DFT results

a single Co adatom on one layer of pseudomorphic Rh on Cu(111)
functional: transition-state theory on r2SCAN+rVV10 with PBEsol's prefactor
remark: not checked against measurements; the slab's magnetism may be an artefact; the added element's arrangement is assumed; only a scale, as the barrier is under 3 kT
jump rate per path along the easiest diffusion direction at 25 °C: 2e+11 s⁻¹
jump rate per path along the easiest diffusion direction at 100 °C: 3.6e+11 s⁻¹
jump rate per path along the easiest diffusion direction at 250 °C: 7e+11 s⁻¹
jump rate per path along the easiest diffusion direction at 400 °C: 1e+12 s⁻¹

single Na atom adsorbed on Al(100)
functional: transition-state theory on r2SCAN+rVV10
remark: this method missed its lab check on barriers
jump rate per path along the easiest diffusion direction at 25 °C: 1.1e+10 s⁻¹
jump rate per path along the easiest diffusion direction at 100 °C: 3.2e+10 s⁻¹
jump rate per path along the easiest diffusion direction at 250 °C: 1.1e+11 s⁻¹